Task: estimate the ωB97M-V//r²SCAN+rVV10 result for the reaction Ba(CO)* + 2 F* → Ba vacancy + BaF2(CO)(g) at a top Ba atom (originally bonded to 7 F) on BaF2 (111) (periodic surface cell, 1.48 nm² in area) (remark: not checked against measurements).
Answer: energy to desorb the etch product 6.14 eV

Q: What does HSE06 give for substitutional vanadium on the silicon site paired with substitutional germanium on the silicon site in 4H-SiC (4H polytype, charge 0, spin 1/2, on the hexagonal site of Si and the quasi-cubic site of Si, about Cs symmetry, nucleus: V with 4 C at 1.95 to 1.98 Å, part of the defect and with the most spin) (remark: transition-metal guests' couplings missed their lab check; the orbital term is left out, and may be large)?
A: The ⁵¹V isotropic HFCC is -63.2 MHz and the ⁵¹V anisotropic hyperfine coupling constant b (A_∥ = A_iso + 2b) is -94.3 MHz.

Q: What does ωB97M-V//ωB97X-D3(BJ) give for the gas-phase dissociative ionization e⁻ + CoCp(thf) → Co(thf) + Cp⁺ + 2 e⁻ (thf: tetrahydrofuran) (remark: not checked against measurements)?
A: The thermodynamic threshold (T = 0 K) is 11.69 eV.

Task: estimate the RPBE//rev-vdW-DF2 result for the reaction Rh(MeCp)(chd)* → Rh(chd)* + (MeCp)* on Rh(111) precovered with 5.7 NH per nm² (1.57 nm² cell, chd: 1,3-cyclohexadiene) (remark: the barrier may be far too high, as the path may not begin at the reactant's lowest pose; the clean surface's value is doubtful; DFT didn't follow the whole path; it binds differently on the clean surface).
Answer: ΔE_a,app (covered − clean), with gas-phase reference states 1.89 eV

Q: What does HSE06 on r²SCAN+rVV10 geometries give for an antiparallel bilayer of MgCl2 on PtSe2 in AbC BaC stacking (sites lettered from the bottom, anions in capitals, strained to a common lattice) (remark: not checked against measurements)?
A: The Γ-point valence band edge referenced to the upper vacuum level is -5.899 eV, the wavefunction weight on layer 1 from the bottom at the valence band edge E_v is 100 %, the wavefunction weight on layer 2 from the bottom at the valence band edge E_v is 0.00 %, the conduction band edge position E_c relative to the upper vacuum level, at 0.44 of the way from the zone center to M is -3.996 eV, the contribution of layer 1 from the bottom to the conduction band minimum is 99 % and the contribution of layer 2 from the bottom to the conduction band minimum is 1 %.

Task: estimate the LAK with a full core hole on r²SCAN geometries result for an O atom (neighbours Ga at 1.89 Å (which has 4 O), Zn at 1.93 Å (4 O), In at 2.07 Å (6 O)) in non-crystalline In–Ga–Zn oxide with [In]:[Ga]:[Zn] = 1:3:6 (pristine, quenched model 5, 1 eV broadening, energies calibrated against the measured ZnO peak) (remark: not checked against measurements; a learned potential made the glass).
Answer: maximum cross-section σ_max of the 1st of 4 O K-edge absorption peaks 0.91 Mb, O K-edge absorption cross section at the 2nd of 4 peaks 0.92 Mb, maximum cross-section of the 3rd of 4 peaks in the O K-edge absorption spectrum 0.68 Mb and absolute height of the 4th of 4 oxygen K-edge XAS peaks 0.54 Mb

Q: What does r²SCAN+rVV10 give for the etch step (*Ge)2(*GeH)Ge(OH) + HF(g) + H2O(g) → (*Ge)(*GeH)GeF(OH) + *GeH + H2O(g) (HF breaking the Ge-Ge back bond, with H2O as the proton's relay) on Ge(100)-(2×1), with one OH and one H on each dimer, and every OH on the same side of the row (at the Ge that starts bonded to O at 1.80, Ge at 2.44, Ge at 2.45 and Ge at 2.52 Å, whose 2.44 Å bond breaks, 1.28 nm² cell) (remark: this method missed its lab check on barriers; a higher saddle may lie on the way)?
A: The E(TS) − E(adsorbed reactants) is 2.08 eV, the transition state energy E_TS referenced to the free reactants is 0.46 eV and the ΔE‡_rev (adsorbed products → TS) is 1.20 eV.

Q: What does LC-ωPBE-D3(BJ)/SMD//B3LYP-D4 give for the Si–Si bond-breaking reaction of OH⁻ with SiH3-SiH3, a cluster model for silicon, in water (no added explicit water, 1 mol L⁻¹ etchant, associative reaction path) (remark: this method missed its lab check; the change with temperature is unreliable; the vibrations don't confirm a saddle; with so few waters the barrier may be far off)?
A: The log10(k_Eyring/s⁻¹) per bond at 80 °C with 1 mol/L etchant is 7.2.

Task: estimate the LAK with a full core hole on r²SCAN geometries result for an O atom (neighbours Zn at 2.11 Å (which has 5 O), In at 2.15 Å (5 O), In at 2.19 Å (6 O), In at 2.25 Å (6 O)) in amorphous indium-zinc oxide (1:5 In:Zn) (sample from quench run 1, no defects, structurally rearranged to lower energy, line broadening of 1 eV, absolute energy scale set by the measured peak of ZnO) (remark: not checked against measurements; a learned potential made the glass).
Answer: maximum cross-section σ_max of the 1st of 3 O K-edge absorption peaks 1.03 Mb, O K-edge absorption cross section at the 2nd of 3 peaks 0.78 Mb and maximum cross-section of the 3rd of 3 peaks in the O K-edge absorption spectrum 0.52 Mb

Q: What does HSE06 ΔSCF on r²SCAN+rVV10 geometries give for a C atom (bonded to 3 H and C; one of 3 alike) of intact adsorbed Y(EtCp)3 on α-cristobalite SiO2(101) with 4.9 single silanols per nm² (coverage 0.61 per nm²) (remark: not checked against measurements)?
A: The core-level C 1s binding-energy shift (relative to C bonded to 3 H and C in gaseous Y(EtCp)3, a mean over 3 such atoms) is -0.41 eV.

Task: estimate the PBEsol result for an α-In2Se3-type monolayer of GaInS2Se (S-Ga-Se-In-S from the bottom) (the polar form is the one with its fourfold metal below, in a form with sixfold metals and the middle anion centred (AbCaB), on the polar form's lattice) (remark: not checked against measurements).
Answer: total energy minus that of the polar structure 255.08 meV per 5-atom cell

Task: estimate the r²SCAN+rVV10 result for a free-standing (0001) film of 2 cation layers cut from wurtzite (P63mc) AlN (2×2 cell, with 3 × (F⁻ added on the positive face and H⁺ added on the negative face) per 33 Å² cell) (remark: not checked against measurements).
Answer: magnitude of the in-plane cation–anion polar displacement at the film center 0.000 angstrom

Q: What does r²SCAN on r²SCAN+rVV10 geometries give for a Cl atom (in Cl4W; bonded to W) of the adsorbed product of the step WCl5 → WCl4* + Cl* on uncovered (111) face of iridium (adsorbate coverage of 0.98 per nm²) (remark: the product may have lower forms)?
A: The Cl Bader charge (ground state) is -0.50 e, the Bader charge on core-ionised Cl, counting the hole's positive charge is 0.04 e and the core-hole-induced increase in the adsorbate's Bader electron count (overestimates CT) is 0.84.

Q: What does rev-vdW-DF2//r²SCAN+rVV10 give for the reaction Al(PMe3)* + PMe3(g) → Al(PMe3)2* at a top Al atom (originally bonded to 6 F) on α-AlF3(01-12) at its sixfold site (1.92 nm² cell) (remark: not checked against measurements; a state may be metastable)?
A: The reaction energy for uptake of the ligand is 0.64 eV.

Task: estimate the r²SCAN on r²SCAN+rVV10 geometries result for a C atom (bonded to 3 F and C; one of 2 alike) of intact adsorbed hexafluoroacetylacetone (enol) on pristine (0001) facet of β-phase Si3N4 (adsorbate coverage of 0.67 per nm²) (remark: the surface is metastable, as it has a lower form; at best metastable, as a reacted form is lower).
Answer: C Bader charge (ground state) 1.86 e, Bader charge on core-ionised C, counting the hole's positive charge 0.92 e, core-hole-induced increase in the adsorbate's Bader electron count (overestimates CT) 0.29 and spread of the C 1s initial-state shifts across like atoms (highest minus lowest) 0.20 eV

Q: What does DD-RSH-CAM give for interstitial Au in HfZrO4 (space group P-1) (an ordered alloy) (remark: a lower state may be missing; spin-orbit coupling matters here, and is left out; the carriers may be the host's own; less sure for a partly filled d or f shell; this method missed its lab check)?
A: The (+3/+1) level relative to the valence band maximum is 2.82 eV, the (+3/+1) level's depth below the conduction band minimum is 3.71 eV, the (+1/−1) level relative to the valence band maximum is 4.58 eV and the (+1/−1) level's depth below the conduction band minimum is 1.95 eV.

Q: What does HSE06 on r²SCAN geometries give for an H atom (neighbours Zn at 1.61 Å (which has 3 O), Zn at 1.67 Å (3 O); nearest O at 2.67 and 2.82 Å) at an O vacancy holding two H (charge 0; as two H on metals; the missing O was bonded to 2 Ga and 1 Zn; nearest metals Ga at 1.7 Å, Ga at 2.9 Å, Ga at 3.1 Å, Zn at 3.6 Å and Ga at 3.7 Å) in amorphous gallium-zinc oxide (1:1 Ga:Zn) (remark: such values missed their lab check, which had only other elements; a learned potential made the glass; includes a lasting rearrangement of the glass; the sign means little, as η is near 1)?
A: The nuclear quadrupole coupling constant C_Q of ²H is -0.050 MHz and the electric-field-gradient (EFG) asymmetry η is 0.97.

Task: estimate the HSE06 ΔSCF on r²SCAN geometries result for a Ga atom (with a share of the trapped electrons; neighbours O at 1.90, 1.97 and 1.97 Å; nearest metal In at 3.06 Å; 1.5 Å from the defect) at an O vacancy (charge 0; the missing O was bonded to 2 In and 1 Ga; nearest metals Ga at 1.5 Å, In at 1.9 Å, In at 2.4 Å, In at 3.2 Å and Ga at 3.3 Å) in amorphous indium-gallium oxide (2:1 In:Ga) (remark: not checked against measurements; a learned potential made the glass).
Answer: core-electron binding energy shift ΔCEBE of Ga 2p from the Ga mean in the defect-free film -0.40 eV

Q: What does r²SCAN on HSE06 geometries give for Sc on Hf's site next to interstitial H in HfO2 (space group Pca21) (charge -1, spin 1/2, about C1 symmetry, nucleus: Hf with 7 O at 2.05 to 2.22 Å, 4.68 Å from the atom with the most spin) (remark: this charge is never the stable one; the electron may be partly the host's own)?
A: The spin density integrated over the atom's Voronoi cell is 0.016 electrons.

Q: What does r2SCAN give for vacancy-mediated migration of gold in RhSi (space group #62) (Si sublattice, paired with V_Si, lattice parameters b < a < c)?
A: The Bader charge on Au at the saddle point is -0.61 e, the magnetic moment of Au at the transition state is 0 μ_B, the V_rel (saddle point) is 6.1 Å^3, the d_min(Au-Si) at the TS is 2.31 angstrom and the d_min(Au-Rh) at the TS is 2.57 angstrom.

Task: estimate the HSE06 ΔSCF on r²SCAN+rVV10 geometries result for a C atom (in C9H24N3Zr; bonded to 2 H, N and C; one of 3 alike) of the adsorbed product of the step O-H* + Zr(NEtMe)4 → O-Zr(NEtMe)3* + HNEtMe on hydroxylated hexagonal La2O3(0001), with 10.0 OH per nm² (coverage 0.83 per nm²) (remark: not checked against measurements; one of several forms of this termination; the surface is metastable, as it has a lower form; the product may have lower forms; a little less sure, as it converged slowly).
Answer: C 1s XPS binding-energy shift from gaseous TEMAZ C bonded to 2 H, N and C -1.34 eV

Q: What does rev-vdW-DF2 give for MoO2I2 adsorbed on Mo(321) already carrying 10.8 O adatoms per square nanometre (slab area 1.11 × 10⁻¹⁴ cm² per cell) (remark: the layer rearranges into a higher form than its reference, and a lower one may exist; it may split as it lands)?
A: The net charge of the adsorbed species by Bader analysis is -1.68 e, the change in surface work function after adsorption is 0.04 eV and the wavenumber of the stiffest harmonic adsorbate mode is 556 cm⁻¹.

Task: estimate the transition-state theory on r²SCAN+rVV10 result for a single Co adatom on Pt(111) with both in-plane lattice constants reduced by 1.5% (remark: not checked against measurements).
Answer: hop frequency per pathway in the easiest direction at 25 °C 1.8e+09 s⁻¹, hop frequency per pathway in the easiest direction at 100 °C 7.4e+09 s⁻¹, hop frequency per pathway in the easiest direction at 250 °C 3.7e+10 s⁻¹ and hop frequency per pathway in the easiest direction at 400 °C 9.2e+10 s⁻¹

Q: What does PBEsol with a finer k-mesh on r²SCAN+rVV10 geometries give for a shorted capacitor of polar (Pca21) ZrO2 (001) between N-ended TiN(111) electrodes (8 cation planes thick, rock-salt TiN strained to fit the film, abrupt single-domain model, polarization counted from cubic fluorite) (remark: the same calculation in HSE06 missed its lab check; an electrode reconstructed)?
A: The Φ_n (P pointing away from the interface) is 2.08 eV, the Schottky barrier for electrons Φ_Bn (P toward the contact) is 3.60 eV, the p-type SBH (polarization away from the interface) is 1.81 eV and the hole Schottky barrier height with polarization pointing toward the interface is 0.28 eV.

Q: What does r²SCAN on r²SCAN+rVV10 geometries give for a C atom (bonded to O and 2 C; one of 2 alike) of intact adsorbed acetylacetone (enol) on OH-terminated α-Al2O3(1-102) with terminal and bridging OH densities of 4.1 and 4.1 nm⁻², respectively (adsorbate coverage of 0.82 per nm²) (remark: at best metastable, as a reacted form is lower; less sure, as electrons probably drifted into a level that the hole pulls down)?
A: The Bader charge on core-ionised C, counting the hole's positive charge is -0.29 e and the core-hole-induced increase in the adsorbate's Bader electron count (overestimates CT) is 0.23.

Task: estimate the r2SCAN result for an O-vacancy–2H complex near the interface of an orthorhombic Hf0.5Zr0.5O2(100) layer on amorphous SiO2 (depth into orthorhombic Hf0.5Zr0.5O2 from interface 1: 5.9 Å) (remark: one site in one model; not checked against measurements).
Answer: reaction energy for defect passivation by H2 molecules (negative for exothermic), Fermi level at gap centre of orthorhombic-phase Hf0.5Zr0.5O2 -0.34 eV

Q: What does r2SCAN give for Re migration by the vacancy mechanism in HfB2 (space group P6/mmm) (on Hf's site, paired with a vacancy of Hf) (remark: not checked against measurements; may not be converged with the cell's size)?
A: The E_b(solute–vacancy), with E_b > 0 for attraction is 0.79 eV.

Q: What does r²SCAN on HSE06 geometries give for sulfur on a lattice site paired with sulfur on a lattice site in cubic diamond (C) (charge +1, spin 1/2, about C2h symmetry, nucleus: C with 4 C at 1.53 to 1.57 Å, 2.55 Å from the atom with the most spin, mean of 4 alike)?
A: The spin density integrated over the atom's Voronoi cell is 0.004 electrons.

Q: What does r²SCAN+rVV10 give for layered hexagonal (held flat) ZnO with Li on 4.17% of the cation sites and Y on 4.17% of the cation sites (stress-free, one quasi-random Zn44Li2Y2O48 cell) (remark: not checked against measurements)?
A: The a-axis length is 3.430 angstrom and the cell length c is 4.471 angstrom.

Q: What does LAK on r²SCAN geometries give for a Zn atom (bonded to 4 O at 1.90 to 2.10 Å) in non-crystalline In–Ga–Zn oxide with [In]:[Ga]:[Zn] = 5:1:3 (defect-free, melt-quenched sample 6) (remark: such values missed their lab check; a learned potential made the glass)?
A: The nuclear quadrupole coupling constant C_Q of ⁶⁷Zn is -28.4 MHz.

Q: What does PBEsol on rescaled r²SCAN geometries give for a suspended (001)-oriented film, 0.71 nm in thickness, of Os2Al3 (space group #139) (atomic layers: 5, termination: Al on Os (both faces), unrelaxed first interlayer spacing: 1.26 Å, temperature: 300 K, current direction: [010]) (remark: not checked against measurements)?
A: The ballistic conductance normalised to width is 4.59 G₀/nm, the Sharvin conductance per unit area is 0.502 ×10¹⁵ S/m², the ballistic conductance per unit area relative to bulk is 0.900 and the conductivity relative to bulk at the same constant relaxation time is 1.00.

Task: estimate the LC-ωPBE-D3(BJ)/SMD//B3LYP-D4 result for the aqueous cleavage of the Si-N bond of Si(OSiH3)(NH2)2-NHSiH3 (a cluster model of silicon oxynitride) by H3PO4 with H3O⁺ (3 further explicit waters, etchant at 1 mol/L, its parts already together, associative path) (remark: this method missed its lab check; the change with temperature is unreliable; probably overstates the barrier, as another protonated group would leave first; ωB97M-V's Si-N barriers are far below those from measured etch rates).
Answer: log10 of the Eyring rate constant per bond (s⁻¹) at 80 °C and 1 M preassociated etchant 6.7 and log10 of the Eyring rate constant per bond (s⁻¹) at 160 °C and 1 M preassociated etchant 8.0